At the r²SCAN level, NaZnAs [P4/nmm] shows a volume of 20.2 Å³ per atom.
At the r2SCAN+rVV10 level, low carnegieite (NaAlSiO4) shows a lowest optical vibration at Γ of 56 cm⁻¹ and a highest vibration at Γ, with the longitudinal shift of 1095 cm⁻¹.